Simulation summary

Calculations on a 2D sheet of InSbTe$_{3}$ (R3m, #160) (2 layers) with PBE+D3(BJ) yield an avg. NN distance r$_{NN}$ of 2.980 Å, a thickness between the outermost atoms of 16.94 Å and a mean spacing of neighbouring layers of 9.820 Å.